Simulation summary

Q: What does transition-state theory on r2SCAN+rVV10 give for MoCl5 adsorbed on a full inhibitor layer of p-toluidine (bound by toluidine → C7H8N* + ½ H2; 5.6 per nm²), less one molecule per cell, on bare TiN(100) (1.78 nm² cell, gas at 10 Pa) (remark: not checked against measurements; each molecule is taken to wait as the bound ion; the adsorbed precursor is ionized, so this holds only at about one per cell; with estimated vibrations)?
A: The log10 of the equilibrium site occupancy (fraction of sites) by the intact molecule at 400 °C, neglecting reactions is -2.8.

Q: What does transition-state theory on optB88-vdW//r2SCAN+rVV10 give for tetrakis(dimethylamido)hafnium adsorbed on a full inhibitor layer of ethanol (bound by EtOH → C2H5O* + H*; 5.1 per nm²) on clean C54-TiSi2(001) (1.57 nm² supercell, gas pressure 10 Pa) (remark: not checked against measurements; the slab has a lower form; with estimated vibrations)?
A: The log10 of the equilibrium site occupancy (fraction of sites) by the intact molecule at 250 °C, neglecting reactions is -8.6.

Q: What does transition-state theory on optB88-vdW//r2SCAN+rVV10 give for isopropoxodimethylaluminium adsorbed on a full inhibitor layer of aniline (bound by aniline → C6H6N* + ½ H2; 2.7 per nm²), less one molecule per cell, on bare W(110) (1.48 nm² cell, gas at 10 Pa) (remark: not checked against measurements; with estimated vibrations)?
A: The log10 of the equilibrium site occupancy (fraction of sites) by the intact molecule at 250 °C, neglecting reactions is 0.0.

Task: estimate the transition-state theory on optB88-vdW//r2SCAN+rVV10 result for MoCl5 adsorbed on a full inhibitor layer of (dimethylamino)trimethylsilane (bound by SiMe3(NMe2) → SiC5H14N* + ½ H2; 2.2 per nm²) on pristine Ru(10-10) (0.92 nm² supercell, gas pressure 10 Pa) (remark: not checked against measurements; its electronic state is in doubt; r2SCAN+rVV10's magnetism here may be an artefact; with estimated vibrations).
Answer: log10 of the equilibrium site occupancy (fraction of sites) by the intact molecule at 400 °C, neglecting reactions 0.0

Q: What does transition-state theory on r2SCAN+rVV10 give for WCl5 adsorbed on a full inhibitor layer of bis(dimethylamino)dimethylsilane (bound by SiMe2(NMe2)2 + H* → SiC4H12N* + C2H7N; 1.8 per nm²) on a-Al2O3 (7.2 OH/nm²) (1.11 nm² supercell, gas pressure 10 Pa) (remark: not checked against measurements; it binds more strongly between the inhibitors; one patch of a glass that a learned potential made; rates may be too high at low temperature; the slab has a lower form; with estimated vibrations)?
A: The log10 of the equilibrium site occupancy (fraction of sites) by the intact molecule at 400 °C, neglecting reactions is -7.7.

Task: estimate the transition-state theory on optB88-vdW//r2SCAN+rVV10 result for tricarbonyl(1,3-cyclohexadiene)ruthenium adsorbed on disordered RuO2 on Ru(0001) with an OH density of 3.8 nm⁻² (ruthenium native-oxide model) (1.57 nm² supercell, gas pressure 10 Pa) (remark: not checked against measurements; a lower, reacted state exists; its electronic state is in doubt; one patch of a glass that a learned potential made).
Answer: log10 of the equilibrium site occupancy (fraction of sites) by the intact molecule at 250 °C, neglecting reactions -4.5

Q: What does transition-state theory on optB88-vdW//r2SCAN+rVV10 give for H2 adsorbed on β-Si3N4(0001) with 6.0 OH and 6.0 NH per nm², carrying the product of O-H* + Mo(NMe2)4 → O-Mo(NMe2)3* + HNMe2 (1.50 nm² supercell, gas pressure 10 Pa) (remark: not checked against measurements; a bond of the adsorbed molecule is much longer than in the gas; the precursor's own reaction is doubtful; the slab has a lower form)?
A: The log10 of the equilibrium site occupancy (fraction of sites) by the intact molecule at 250 °C, neglecting reactions is -12.1.

Q: What does transition-state theory on optB88-vdW//r2SCAN+rVV10 give for HfCl4 adsorbed on a full inhibitor layer of trimethoxy(propyl)silane (bound by Si(nPr)(OMe)3 → SiC6H15O3* + ½ H2; 1.8 per nm²) on pristine Pt(111) (1.67 nm² supercell, gas pressure 10 Pa) (remark: not checked against measurements; with estimated vibrations)?
A: The log10 of the equilibrium site occupancy (fraction of sites) by the intact molecule at 250 °C, neglecting reactions is -0.6.

Q: What does transition-state theory on r2SCAN+rVV10 give for trihydrido(trimethylamine)aluminium adsorbed on a-SiO2 (4.1 OH/nm²) (1.45 nm² supercell, gas pressure 10 Pa) (remark: not checked against measurements; one patch of a glass that a learned potential made; the slab has a lower form)?
A: The log10 of the equilibrium site occupancy (fraction of sites) by the intact molecule at 250 °C, neglecting reactions is -2.4.

Q: What does transition-state theory on r2SCAN+rVV10 give for bis(acetylacetonato)dioxomolybdenum adsorbed on pristine Cu(111) (1.48 nm² supercell, gas pressure 10 Pa)?
A: The log10 of the equilibrium site occupancy (fraction of sites) by the intact molecule at 250 °C, neglecting reactions is 0.0.

Q: What does transition-state theory on rev-vdW-DF2//r2SCAN+rVV10 give for H2 adsorbed on amorphous MoO3 with 4.1 OH per nm² (a model of molybdenum's native oxide), carrying the product of Ru(cymene)(chd) → Ru(cymene)* + chd (1.46 nm² supercell, gas pressure 10 Pa) (remark: not checked against measurements; includes a rearrangement of the surface; one patch of a glass that a learned potential made; the precursor's own reaction is doubtful)?
A: The log10 of the equilibrium site occupancy (fraction of sites) by the intact molecule at 250 °C, neglecting reactions is -8.5.

Task: estimate the transition-state theory on ωB97M-V//r2SCAN+rVV10 result for tris(methylcyclopentadienyl)yttrium adsorbed on a full inhibitor layer of (dimethylamino)trimethylsilane (bound by SiMe3(NMe2) + H* → SiC3H9* + C2H7N; 2.5 per nm²) on a-HfO2 (6.7 OH/nm²) (1.19 nm² supercell, gas pressure 10 Pa) (remark: not checked against measurements; one patch of a glass that a learned potential made; with estimated vibrations).
Answer: log10 of the equilibrium site occupancy (fraction of sites) by the intact molecule at 250 °C, neglecting reactions -4.8

Q: What does transition-state theory on rev-vdW-DF2//r2SCAN+rVV10 give for Mo(CO)6 adsorbed on GaN(0001) with 0.75 ML OH + 0.25 ML H2O on the surface Ga atoms (1.05 nm² supercell, gas pressure 10 Pa) (remark: not checked against measurements; the polar slab has an unscreened field; the slab has a lower form)?
A: The log10 of the equilibrium site occupancy (fraction of sites) by the intact molecule at 250 °C, neglecting reactions is -10.3.

Q: What does transition-state theory on ωB97M-V//r2SCAN+rVV10 give for tricarbonyl(2,3-dimethylbutadiene)ruthenium adsorbed on OH-passivated 4H-SiC(0001) (one Si–OH bond per topmost Si) (0.98 nm² supercell, gas pressure 10 Pa) (remark: not checked against measurements; on the hexagonally stacked one of this polytype's two terraces)?
A: The log10 of the equilibrium site occupancy (fraction of sites) by the intact molecule at 250 °C, neglecting reactions is -8.6.

Q: What does transition-state theory on rev-vdW-DF2//r2SCAN+rVV10 give for (cyclopentadienyl)tris(dimethylamido)hafnium adsorbed on Si(100)-2×1 fully covered by H–Si–Si–NH2 dimers with the same orientation along the row (1.18 nm² supercell, gas pressure 10 Pa) (remark: not checked against measurements)?
A: The log10 of the equilibrium site occupancy (fraction of sites) by the intact molecule at 250 °C, neglecting reactions is -9.9.